r2SCANh gives Na2Mn2Cl7 (C2/m) a largest local moment of 4.11 μB, a volume magnetization μ_0M of 0.40 T and an energy change from FM to the most stable non-FM ordering of 0.0 meV per magnetic atom.

r2SCAN predicts that Sc6RhTe2 (P-62m) has a largest local moment of 0.10 μB, a volume magnetization μ_0M of 0.06 T, an absolute value of the spin polarization at E_F of 14 % and an energy change from FM to the most stable non-FM ordering of 2 meV per magnetic atom.